Calculated properties

Q: What does rev-vdW-DF2 give for CH3NC(CH2)N adsorbed on Al/Cu-terminated η2-CuAl(001) (axes b < c < a)?
A: The sum of net atomic Bader charges over the adsorbate is -2.13 e, the adsorption-induced work function change at a coverage of one adsorbate per 1.23 nm² is -0.03 eV and the highest harmonic vibrational frequency of the adsorbate is 3064 cm-1.

Q: What does PBEsol on r2SCAN+rVV10 geometries give for a freestanding HfO$_{2}$ membrane with (010) faces and 6 cation layers, derived from the antipolar orthorhombic Pbca polymorph (indexed on a 10.0 × 5.2 × 5.0 Å cell, with 2 HF taken up on each face per 50 Å² cell) (remark: not checked against measurements; the bare film is only metastable)?
A: The integral adsorption energy per HF, starting from the uncovered film (negative for exothermic uptake) is -2.592 eV.

Task: estimate the r2SCAN+rVV10 result for layered hexagonal (held flat) AlN with Mg on 16.7% of the cation sites and Zr on 16.7% of the cation sites (clamped to the wurtzite phase's (0001) plane at +3% biaxial strain, one quasi-random Al32Mg8Zr8N48 cell).
Answer: effective coordination of N atoms 4.1 and d$_{mean}$(N), bond length 1.965 Å

Q: What does HSE06 give for Li in an interstitial position complexed with a Cu substitutional on Zn in wurtzite OZn (P6$_{3}$mc) (charge +1, spin 1/2, about C1 symmetry, nucleus: O with 1 Cu at 1.87 Å and 3 Zn at 1.97 to 2.00 Å, 1.87 Å from the atom with the most spin)?
A: The net p-electron spin within the atom's projector augmented-wave sphere is 0.049 electrons.

Task: estimate the PBEsol on HSE06 geometries result for a N substitutional on O complexed with a Li substitutional on Mg in B1 MgO (charge +3, spin 1/2, about Cs symmetry, nucleus: Mg with 6 O at 2.03 to 2.38 Å, 3.3 Å from the atom with the most spin, mean of 2 alike).
Answer: ²⁵Mg quadrupolar coupling constant C$_{Q}$ 7.21 MHz and N↑ − N↓ in the atom's Voronoi cell 0.003 electrons

Task: estimate the ωB97M-V/SMD//B3LYP-D4 result for the aqueous cleavage of the Ge-O bond of Ge(GeH3)2(OH)-OGeH3 (a cluster model of germanium's native oxide) by HF with H3O⁺ (3 further explicit waters, etchant at 1 mol/L, its parts already together, direct path with no adduct) (remark: this method missed its lab check).
Answer: reactant complex (RC) electronic energy relative to infinitely separated reactants -65.1 kJ mol⁻¹, TS ΔE$_{el}$ vs. isolated reactants (Ge-F forming, Ge-O breaking, 3 H transfers) -41.1 kJ mol⁻¹ and electronic energy of the post-reactive complex measured from the reactants at infinite separation -79.3 kJ mol⁻¹

Q: What does RPBE on rescaled r2SCAN geometries give for B bound to the V vacancy in CV (Fm$\bar{3}$m) (remark: not checked against measurements; run without spin, though r2SCAN would give the crystal moments; the lone vacancy reconstructs, with host C displaced off the lattice sites)?
A: The base-10 logarithm of the number of vacancies per host atom needed to bind half of the boron atoms at 100 °C is -29.1, the base-10 logarithm of the number of vacancies per host atom needed to bind half of the boron atoms at 400 °C is -16.3 and the base-10 logarithm of the number of vacancies per host atom needed to bind half of the boron atoms at 800 °C is -10.4.

Q: What does ωB97M-V//ωB97X-D3(BJ) give for gaseous Sb(NEtMe)2(OH) (name: bis(ethylmethylamido)(hydroxo)antimony) (remark: the ion is at best metastable)?
A: The antimony 5p content of the orbital containing the added electron in the relaxed negative ion is 68 %, the nitrogen 2p content of the orbital containing the added electron in the relaxed negative ion is 17 %, the oxygen 2p content of the orbital containing the added electron in the relaxed negative ion is 8 % and the r$_{rms}$ (added-electron orbital, anion at its optimized geometry) is 2.2 Å.

Q: What does RPBE give for an isolated Sn adatom on the bare RuAl(110) surface (unreacted with the surface) (remark: the same calculation in r2SCAN+rVV10 missed its lab check)?
A: The binding energy relative to the free atom (positive = bound) is 3.81 eV.

Q: What does binary-encounter-Bethe (BEB) theory on Hartree-Fock orbitals with an ωB97M-V threshold give for gaseous PMe2(SiMe3) (name: dimethyl(trimethylsilyl)phosphine) (remark: not checked against measurements)?
A: The total ionization cross section at an incident electron energy of 10 eV is 0.622 Å², the total ionization cross section at an incident electron energy of 12 eV is 1.39 Å², the total ionization cross section at an incident electron energy of 15 eV is 3.30 Å², the total ionization cross section at an incident electron energy of 20 eV is 8.36 Å², the total ionization cross section at an incident electron energy of 30 eV is 15.4 Å² and the total ionization cross section at an incident electron energy of 50 eV is 20.8 Å².

Q: What does harmonic transition-state theory on optB88-vdW//rev-vdW-DF2 give for the reaction NH3* → NH2* + H* on Ru(10-15) precovered with 8.9 NH per nm² (1.35 nm² cell) (remark: the same calculation in rev-vdW-DF2 missed its lab check on clean surfaces' barriers)?
A: The log10 of the rate constant of the forward reaction in s⁻¹ at 200 °C is 1.8, the log10 of the rate constant of the forward reaction in s⁻¹ at 300 °C is 4.0, the log10 of the rate constant of the forward reaction in s⁻¹ at 400 °C is 5.5, the log10 of the reverse reaction rate per site in s⁻¹ at unit coverages and 300 °C is 0.5 and the log10 of the reactive sticking coefficient at 300 °C, neglecting site blocking by the layer is -5.8.

Q: What does LAK with a full core hole on r2SCAN geometries give for an O atom (neighbours Ga at 1.83 Å (which has 4 O), Zn at 1.94 Å (4 O), Zn at 2.02 Å (4 O); 3.4 Å from the defect) at an O vacancy (charge 0; the missing O was bonded to 1 Ga and 3 Zn; nearest metals Ga at 1.6 Å, Zn at 1.8 Å, Zn at 2.5 Å, Zn at 2.7 Å and Ga at 3.6 Å) in amorphous Ga-Zn-O with Ga:Zn = 1:1 (1 eV broadening, energy scale calibrated to ZnO's measured peak) (remark: not checked against measurements; a learned potential made the glass)?
A: The O K-edge absorption intensity at the top of peak 1 of 3 (as a cross section) is 0.89 Mb, the σ$_{abs}$ at O K-edge peak 2 of 3 is 0.83 Mb and the σ$_{abs}$ at the 3rd of 3 O K-edge peaks is 0.64 Mb.

Task: estimate the HSE06 on r2SCAN geometries result for an H on metal at an O vacancy holding one H (charge -1; with two electrons trapped on metals) in amorphous In-Ga oxide (In:Ga = 3:1) (remark: such values missed their lab check, which had only other elements; a learned potential made the glass; most sites may ionize in a larger cell; some sites aren't minima in HSE06; some sites include a lasting rearrangement of the glass; most sites are probably less stable than at charge +1).
Answer: ²H nuclear quadrupole coupling constant C_Q (mean absolute value, 18 sites) 0.061 MHz, smallest ²H NMR quadrupolar coupling magnitude C_Q in a set of 18 sites 0.026 MHz, ²H nuclear quadrupole coupling constant C_Q (absolute value, maximum over 18 sites) 0.096 MHz, ²H C_Q magnitude std. dev. (1σ, 18 sites) 0.020 MHz, average absolute quadrupolar coupling constant C_Q of H-2, 5 sites bonded to 2 In 0.062 MHz and average absolute quadrupolar coupling constant C_Q of H-2, 3 sites bonded to 3 In 0.029 MHz

Q: What does r2SCAN+rVV10 give for ZrO$_{2}$ (Pca2₁) doped with Ce at 6.25% of the cation sublattice ((001) film at +3% biaxial strain, one quasi-random Zr30Ce2O64 cell, uniform polarization reversal with the polar and spacer layers swapping roles) (remark: not checked against measurements)?
A: The energy difference between the reversed and initial states at fixed dopant positions is 0.0 meV per formula unit and the c-axis spontaneous polarization, half the polarization change on switching is 37.7 μC cm⁻².

Task: estimate the ωB97X-D3(BJ) result for the gas-phase abstraction MoHCp(CO)3 + Cl → MoCp(CO)3 + HCl.
Answer: entropy of activation at 298 K and 1 bar (doublet pathway, from separated reactants) -106.6 J/(mol K) and ΔZPVE from the separated reactants to the doublet TS -5.3 kJ mol⁻¹

Task: estimate the rev-vdW-DF2 result for Pt on Se's site in free-standing monolayer InSe (remark: a lower bound, as the guest's own compounds aren't counted; not checked against measurements).
Answer: formation energy of the neutral defect under In-rich conditions, with μ_Pt referenced to fcc Pt 1.21 eV and formation energy of the neutral defect under Se-rich conditions, with μ_Pt referenced to fcc Pt 2.10 eV

Task: estimate the RPBE//rev-vdW-DF2 result for the reaction Ir(MeCp)(cod)(g) + 9/2 CH3CH(CH3)OH(g) → Ir(s) + 9/2 CH3C(CH2)OH(g) + 7 C2H4(g) (cod: 1,5-cyclooctadiene) (remark: this method missed its lab check, putting depositions too far uphill).
Answer: ΔE$_{el}$ for the reaction 5.21 eV, ΔG$_{rxn}$ (200 °C, each gas at 1 bar) -0.57 eV, ΔG$_{rxn}$ (300 °C, each gas at 1 bar) -1.64 eV and ΔG$_{rxn}$ (400 °C, each gas at 1 bar) -2.70 eV

Q: What does RPBE//rev-vdW-DF2 give for the elementary step CH$_{2}$NH$_{2}$* + * → CHNH$_{2}$* + H* on Pt(111) (remark: not checked against measurements)?
A: The reaction energy with each species adsorbed separately is 0.18 eV.

Task: estimate the DD-PBE0 on HSE06 geometries result for a Zn substitutional on Al complexed with a Zn substitutional on Al in alpha-Al$_{2}$O$_{3}$ (R$\bar{3}$c) (charge +1, spin 3/2, about C1 symmetry, nucleus: Al with 6 O at 1.83 to 1.98 Å, 1.95 Å from the atom with the most spin) (remark: the ground state is unsure; the isotropic part lacks core polarization).
Answer: ²⁷Al Fermi contact coupling A$_{iso}$ -9.37 MHz and ²⁷Al dipolar hyperfine coupling b (A$_{∥}$ = a$_{iso}$ + 2b) -0.16 MHz

Task: estimate the PBE0-D4//rev-vdW-DF2 result for gaseous In2(C4H7O3)2(Me)4 in the saturated vapor over solid In2(C4H7O3)2(Me)4 (C4H7O3 has SMILES COC(=O)C(C)[O-]) (molecular crystal, space group P21) (remark: the same calculation in rev-vdW-DF2 missed its lab check on differences between like compounds; melting and decomposition are ignored; this method overstates metal-organics' vapor pressures, on average over tenfold).
Answer: y$_{i}$ at T$_{sat}$(1 Torr) 1

Task: estimate the ωB97M-V/SMD//B3LYP-D4 result for aqueous Si-F bond hydrolysis in the halogen-etched Si model cluster Si(SiH$_{3}$)$_{3}$-F (2 further explicit waters, in pure water, associative path) (remark: this method missed its lab check).
Answer: electronic energy of the post-reactive complex measured from the reactants at infinite separation -16.7 kJ mol⁻¹

Task: estimate the r2SCAN+rVV10 result for PH$_{3}$ adsorbed on Co(0001) precovered with 1 ML H in fcc hollows (coverage 1.19 per nm², intact) (remark: not checked against measurements).
Answer: E$_{slab}$+ads − E$_{slab}$ − E$_{ads}$,free -0.33 eV

Q: What does rev-vdW-DF2 give for an ordered monolayer of the sulfonic acid C8H18O3S (R-SO3H → RSO3* + ½ H2, R = octyl) on bare Al(111) (4.84 molecules per nm², 1 per cell) (remark: not checked against measurements)?
A: The Φ$_{bare}$ is 4.32 eV.

Task: estimate the LAK on r2SCAN geometries result for a Zn atom (bonded to 4 O; 3.13 Å from the defect) at interstitial H (charge +1; as a hydroxyl; nearest metals Zn at 2.4 Å, Zn at 2.6 Å, Zn at 3.1 Å, Ga at 3.1 Å and Zn at 3.1 Å) in amorphous Ga-Zn oxide (Ga:Zn = 1:5) (remark: such values missed their lab check; a learned potential made the glass).
Answer: ⁶⁷Zn C_Q 23.4 MHz